Calculated properties

We ran HSE06 (partly with r2SCAN force constants) + T-matrix and Boltzmann transport on substitutional Mo in cubic diamond (C) (1 × 10²⁰ cm⁻³ defects in the +1 charge state, 1 unpaired electron each, excluding scattering by free carriers) (remark: the same calculation in r2SCAN missed its lab check on dopants that give free carriers; leaves out scattering by the defect's spin or reorientation; rough, as its electronic state depends on the k-points) and found that its average phonon-defect relaxation rate 1/τ at 4 THz, mass mismatch only is 3.1 ns⁻¹, its average phonon-defect relaxation rate 1/τ at 6 THz, mass mismatch only is 35 ns⁻¹, its average phonon-defect relaxation rate 1/τ at 8 THz, mass mismatch only is 540 ns⁻¹, its average phonon-defect relaxation rate 1/τ at 12 THz, mass mismatch only is 150 ns⁻¹, its average phonon-defect relaxation rate 1/τ at 16 THz, mass mismatch only is 67 ns⁻¹ and its average phonon-defect relaxation rate 1/τ at 24 THz, mass mismatch only is 75 ns⁻¹.